crystal  symmetry  system  theory  remark  result
NbSn$_2$S$_4$Se$_2$  C2/m, monoclinic  V$_\text{S}$[0] (next to 3 Sn), 27-atom cell  rVV10  -  electronic DOS in a window of about ±0.4 eV centered on the Fermi energy 0.289 states/eV per atom
In$_6$N$_2$P$_3$Sb  Pm, monoclinic  -  r2SCAN  -  electronic DOS in a window of about ±0.4 eV centered on the Fermi energy 0.086 states/eV per atom
niobium boride (Nb$_3$B$_2$)  P4/mbm, tetragonal  Au$_\text{Nb}$ (6-fold site), 1 in 18  r2SCAN  -  electronic DOS in a window of about ±0.4 eV centered on the Fermi energy 0.354 states/eV per atom
MoPtNi4  F-43m  Zn substituting for Ni, 1 in 16  HSE06  -  electronic DOS in a window of about ±0.4 eV centered on the Fermi energy 0.543 states/eV per atom
zirconium ruthenium antimonide (ZrRuSb)  F$\bar{4}$3m, cubic  Pb$_\text{Sb}$, 1 in 8  AM05  -  electronic DOS in a window of about ±0.4 eV centered on the Fermi energy 1.109 states/eV per atom
Cr2Hf2C3  P-1  Co substituting for Cr, 1 in 10  PBEsol  -  electronic DOS in a window of about ±0.4 eV centered on the Fermi energy 0.564 states/eV per atom
scandium hafnium boride (Sc$_2$HfB$_6$)  P6/mmm, hexagonal  B$_\text{i}$[0], 27-atom cell  PBEsol  -  electronic DOS in a window of about ±0.4 eV centered on the Fermi energy 0.182 states/eV per atom
ordered Hf$_2$TiSi$_{1.5}$Ge$_{0.5}$  Amm2, orthorhombic  -  HSE06  -  electronic DOS in a window of about ±0.4 eV centered on the Fermi energy 0.559 states/eV per atom; mixing energy relative to Hf$_2$TiSi$_2$ and Hf$_2$TiGe$_2$ in the P4/mbm structure 0.893 meV/atom
Rh-Pt-Pd compound RhPt$_8$Pd$_2$  C2/m, monoclinic  -  optPBE-vdW  -  electronic DOS in a window of about ±0.4 eV centered on the Fermi energy 1.576 states/eV per atom
Cu$_2$SiTe$_3$  Cm, monoclinic  -  PBEsol  -  electronic DOS in a window of about ±0.4 eV centered on the Fermi energy 0.184 states/eV per atom
La2Ir4GeSi3  P-4m2  neutral Ir interstitial, 30-atom cell  HSE06  -  electronic DOS in a window of about ±0.4 eV centered on the Fermi energy 0.321 states/eV per atom
Pd-Cu-Sn compound Pd$_2$CuSn  P4/mmm, tetragonal  -  HSE06  -  electronic DOS in a window of about ±0.4 eV centered on the Fermi energy 0.337 states/eV per atom
ordered Zr$_{0.4}$Ti$_{0.6}$O  C2/m, monoclinic  -  r2SCAN  -  electronic DOS in a window of about ±0.4 eV centered on the Fermi energy 0.404 states/eV per atom; mixing energy relative to TiO and ZrO in the C2/m structure 63.30 meV/atom
Mn-Co-Sn-Pb compound Mn$_2$Co$_4$SnPb  P4/mmm, tetragonal  -  WC  -  electronic DOS in a window of about ±0.4 eV centered on the Fermi energy 0.468 states/eV per atom; spin polarization near the Fermi level 43.52 %; maximum local spin moment 3.143 μ_B; MAE (positive for easy axis) -0.005 meV/atom; volumetric magnetocrystalline anisotropy K$_{mc}$ (positive for easy axis, negative for easy plane) -0.062 MJ/m³; orbital magnetic moment of the most magnetic element 0.034 μ_B
δ-AuSn  -  Ag$_\text{Au}$, 4.17% Ag  r²SCAN+SOC  doubtful  electronic DOS in a window of about ±0.4 eV centered on the Fermi energy 0.410 states/eV per atom
ordered Sn$_{0.6}$Si$_{0.2}$Ge$_{0.2}$  Imm2, orthorhombic  -  r2SCAN  -  electronic DOS in a window of about ±0.4 eV centered on the Fermi energy 0.076 states/eV per atom; mixing energy relative to Sn$_3$Si$_2$ and Sn$_3$Ge$_2$ in the Imm2 structure 1.744 meV/atom
Fe-Co-Al compound Fe$_2$CoAl$_4$  I4/mmm, tetragonal  V$_\text{Fe}$[0], 28-atom cell  PBEsol  doubtful: the average over energy may be far from the value at the Fermi level itself, and can even change the other way  electronic DOS in a window of about ±0.4 eV centered on the Fermi energy 0.782 states/eV per atom
scandium palladium silicide (Sc$_6$PdSi$_2$)  P31m, trigonal  V$_\text{Sc}$[0] (11-fold site), 27-atom cell  HSE06  -  electronic DOS in a window of about ±0.4 eV centered on the Fermi energy 0.708 states/eV per atom
Sc2BiO  P4/nmm  neutral Sc vacancy (10-fold site), 32-atom cell  HSE06  -  electronic DOS in a window of about ±0.4 eV centered on the Fermi energy 0.325 states/eV per atom
iron oxide (Fe$_{10}$O$_{11}$)  P$\bar{1}$, triclinic  Os$_\text{Fe}$ (site 3 of 5), 1 in 20  SOGGA11  not the ground state  electronic DOS in a window of about ±0.4 eV centered on the Fermi energy 0.693 states/eV per atom; spin polarization near the Fermi level -48.83 %; net spin magnetic moment per cell 79.53 μ_B; maximum local spin moment 3.745 μ_B
Sn$_3$Si$_4$C$_3$  P1, triclinic  O$_\text{i}$[0], 30-atom cell  HSE06  -  electronic DOS in a window of about ±0.4 eV centered on the Fermi energy 0.125 states/eV per atom
CoPd5As  P4/mmm  neutral Pd-on-As antisite, 28-atom cell  r²SCAN+rVV10  -  electronic DOS in a window of about ±0.4 eV centered on the Fermi energy 0.636 states/eV per atom; net spin magnetic moment per cell 0.000 μ_B; maximum local spin moment 2.414 μ_B
BaGa2Ge2  Cmcm  neutral Ge interstitial, 30-atom cell  r2SCAN  -  electronic DOS in a window of about ±0.4 eV centered on the Fermi energy 0.199 states/eV per atom
nickel nitride (Ni$_3$N)  P6$_3$22, hexagonal  Co$_\text{Ni}$, 1 in 18  r²SCAN+rVV10  -  electronic DOS in a window of about ±0.4 eV centered on the Fermi energy 0.715 states/eV per atom
V3Ag2  Fmmm  -  PBEsol  -  electronic DOS in a window of about ±0.4 eV centered on the Fermi energy 0.825 states/eV per atom
barium iridium oxide (BaIrO$_3$)  P6$_3$mc, hexagonal  -  vdW-DF-cx  -  electronic DOS in a window of about ±0.4 eV centered on the Fermi energy 0.461 states/eV per atom
Mg3YPd4  P4/mmm  -  r2SCAN  -  electronic DOS in a window of about ±0.4 eV centered on the Fermi energy 0.377 states/eV per atom
TiCo2NiSi2  P21/m  -  r2SCAN  -  electronic DOS in a window of about ±0.4 eV centered on the Fermi energy 0.609 states/eV per atom
iron cobalt indium nitride (FeCo$_2$InN)  P4/mmm, tetragonal  O$_\text{N}$, 1 in 6  PBEsol  -  electronic DOS in a window of about ±0.4 eV centered on the Fermi energy 0.979 states/eV per atom; spin polarization near the Fermi level -39.60 %; net spin magnetic moment per cell 19.57 μ_B; maximum local spin moment 1.758 μ_B
zirconium niobium carbide (Zr$_3$NbC$_4$)  Cmmm, orthorhombic  B$_\text{C}$ (next to 2 Nb and 4 Zr), 6.25% B  optB88-vdW  -  electronic DOS in a window of about ±0.4 eV centered on the Fermi energy 0.242 states/eV per atom
Ta-Pt-In compound TaPt$_{12}$In$_3$  P4/mmm, tetragonal  -  r2SCAN  -  electronic DOS in a window of about ±0.4 eV centered on the Fermi energy 0.486 states/eV per atom
barium copper indium sulfide (BaCu$_2$InS$_4$)  I$\bar{4}$2m, tetragonal  Ga$_\text{In}$, 1 in 4  r2SCAN  -  electronic DOS in a window of about ±0.4 eV centered on the Fermi energy 0.363 states/eV per atom